DFT results

## MgPd4 [P2_13]
RPBE results
remark: −1.17 eV on another face
ΔE_H* − ΔE_O* (RPBE): -1.42 eV